{"compound": "K2UWO6", "space_group": "I4/mmm, #139", "method": "r2SCAN+U", "energy of formation [eV/atom]": -2.69}